Sr4IrAu in P4/mmm, #123 / optPBE-vdW / density of states within about 0.2 eV of the Fermi level 0.225 states/eV per atom